I atom transfer from adsorbed TiI3 to the Al-terminated Al3Ti(110) surface, leaving TiI2*
functional: harmonic transition-state theory on optB88-vdW//rev-vdW-DF2
remark: the same calculation in rev-vdW-DF2 missed its lab check on barriers
200 °C forward rate constant, log10(k/s⁻¹): 9.2
300 °C forward rate constant, log10(k/s⁻¹): 9.7
400 °C forward rate constant, log10(k/s⁻¹): 10.1
common logarithm of the rate constant of the back reaction in s⁻¹ per site, at 300 °C and unit coverages: 10.9

gaseous WCl4S, the monomer of W4Cl16S4, from the crystal with space group P21/c, 2 formula units per primitive cell
functional: rev-vdW-DF2
dipole moment: 0.84 D
lowest harmonic vibrational frequency: 59 1/cm

gaseous Si(GeH3)F3, name: trifluoro(germyl)silane
functional: binary-encounter-Bethe (BEB) theory on Hartree-Fock orbitals with an ωB97M-V threshold
remark: not checked against measurements
electron-impact total ionization cross section (TICS) at 100 eV: 8.72 Å²
electron-impact total ionization cross section (TICS) at 200 eV: 7.39 Å²
electron-impact total ionization cross section (TICS) at 500 eV: 4.61 Å²
electron-impact total ionization cross section (TICS) at 1000 eV: 2.87 Å²

HfCp2Cl2 adsorbed on bare Co(0001), coverage 1.19 per nm², intact
functional: r2SCAN+rVV10
total Bader charge summed over the adsorbate atoms, net of nuclear charge: -0.27 e
adsorption-induced work function change: -2.18 eV
absolute value of the Hirshfeld magnetic moment on the adsorbate: 0.03 Bohr magnetons

amorphous Al2O3, one Ar atom, at one cell's lowest site, centred 2.37 Å from the nearest atom of the undisturbed glass, closest contact Ar to Al 2.71 Å
functional: r2SCAN+rVV10
remark: not checked against measurements; a learned potential made the glass
energy of solution from the gas phase (negative if energetically favourable): 0.76 eV
vibrational zero-point contribution to the solution energy E<sub>sol</sub>: 0.03 eV

wurtzite AlN with 8.33% Zn and 8.33% Zr on the cation sublattice, stress-free, one quasi-random Al40Zn4Zr4N48 cell, single domain
functional: LDA
remark: not checked against measurements
e33: 1.94 C/m²
e31: -0.73 C/m²
e15: -0.37 C/m²
e<sub>31</sub>,eff of a substrate-clamped thin film: -1.50 C/m²

Y substituting for S in free-standing monolayer 2H-MoS<sub>2</sub>
functional: dielectric-dependent range-separated hybrid r2SCAN
thermodynamically stable charge state with the Fermi level at mid-gap: 0.00 e
highest stable charge state: 1 e
stable charge state, min.: -1 e

w-aluminium nitride, As<sub>i</sub> diffusion, path: the lowest for long-range travel, charge -1
functional: PBEsol
remark: a rival form or path lies close; not checked against measurements
ΔV<sub>m</sub> (> 0 if the migration barrier rises under compression): 0.9 Å3
strain derivative of the migration barrier for biaxial strain in the (001) plane (tensile positive): -71 meV/%
minimum strain derivative of the migration barrier over orientations, uniaxial stress along [100] (tensile strain positive): -72 meV/%
max. dE_m/dε over orientations (uniaxial stress ∥ [100], tensile ε > 0): 69 meV/%

low-density non-crystalline InGaZnO<sub>4</sub> (mass density 5.53 g/cm³), In atom (neighbours O at 2.01, 2.11, 2.17, 2.19 and 2.20 Å; nearest metal In at 3.13 Å; 2.55 Å from the defect) at interstitial H (charge +1; as a hydroxyl; nearest metals In at 2.5 Å, Zn at 2.6 Å, In at 2.6 Å, Zn at 2.7 Å and Ga at 2.9 Å)
functional: r2SCAN
remark: such values missed their lab check, which had only other elements; a learned potential made the glass; includes a lasting rearrangement of the glass; the sign means little, as η is near 1
¹¹⁵In NQCC (C_Q): -328 MHz
quadrupolar asymmetry: 0.90

bare monoclinic-phase ZrO<sub>2</sub> (-111) substrate, C atom (in C2H6N; bonded to 3 H and N; C-N 1.44 Å) of reacted Zr(NMe2)4 (split into C6H18N3Zr (on O and Zr) and C2H6N (on Zr)), coverage 0.75 per nm²
functional: r2SCAN ΔSCF on r2SCAN+rVV10 geometries
remark: its lab check passed, but had no case like this; other products may be lower
carbon 1s ionisation energy referred to the adsorbate-free surface's vacuum level after calibration against a single measured line: 290.07 eV

the aqueous cleavage of the Si-O bond of SiF3-OGe(OH)3 (a cluster model of SiGe's oxide) by OH⁻, 3 further explicit waters, etchant at 1 mol/L, associative path
functional: r2SCAN-D4/SMD//B3LYP-D4
remark: this method missed its lab check
Gibbs energy of the third reaction intermediate (adduct) minus the summed Gibbs energies of the individual reactants at 25 °C: -42.3 kJ/mol
free energy of the product complex with respect to the isolated reactants at 25 °C: -80.0 kJ/mol

antipolar orthorhombic Pbca Hf<sub>0.5</sub>Zr<sub>0.5</sub>O<sub>2</sub> with an aluminum cation fraction of 6.25% and a compensating oxygen-vacancy concentration of 1.56% of O sites, clamped to the polar phase's (001) plane at +3% biaxial strain, in its own lowest orientation, one quasi-random Hf15Zr15Al2O63 cell
functional: LDA
remark: not checked against measurements
excess energy over the monoclinic thin film: 87.3 meV per formula unit

bixbyite In2O3 (Ia-3), interstitial H next to interstitial O, charge -1, C3 symmetry, local vibrational mode: the highest of 5, mainly a stretch of O-H
functional: r2SCAN
KE(defect H)/KE(mode): 0.94
KE(defect O)/KE(mode): 0.06
angle between ⟨111⟩ and the displacement of the defect H atom: 0 °

[Au(C<sub>2</sub>H<sub>8</sub>N<sub>2</sub>)(H<sub>2</sub>O)<sub>2</sub>]3+ (solvent: water), square planar, singlet, ligand bound by 2 amine N; ligand, in any protonation state: ethylenediamine
functional: B3LYP-D4/C-PCM with no outer waters
bond length r(O-H) at the H bearing the most positive charge: 0.979 Å
zero-point energy: 444.9 kJ/mol
gold coordination number (CN): 4

the reaction cyclo[CH2CH2CH2CH2CH2CH]* → cyclo[CH2CH2CH2CH2CHCH]* + H* on Al-terminated RuAl(100)
functional: harmonic transition-state theory on RPBE//rev-vdW-DF2
200 °C forward rate constant, log10(k/s⁻¹): 1.3
300 °C forward rate constant, log10(k/s⁻¹): 3.4
400 °C forward rate constant, log10(k/s⁻¹): 4.9
common logarithm of the rate constant of the back reaction in s⁻¹ per site, at 300 °C and unit coverages: 8.2

aqueous-phase scission of the tin–oxygen bond in Sn(OH)<sub>3</sub>-OSn(OH)<sub>3</sub> (a molecular model for SnO<sub>2</sub>) by the F⁻ ion, no further explicit waters, etchant at 1 mol/L, a path on which the metal first binds the new group
functional: LC-ωPBE-D3(BJ)/SMD//B3LYP-D4
remark: this method missed its lab check; the change with temperature is unreliable; the metal has fewer neighbors than in many solids, so may react far more easily than its film; the metal may hold too few waters; with so few waters the separated reactants lie too high, so the etchant seems too reactive; ωB97M-V's barriers on metals are below measured ones; forms with a further bridge, which can be much lower, were left out
log10 of the pseudo-first-order Eyring rate constant per bond in s⁻¹ at 80 °C and 1 mol/L etchant: -3.7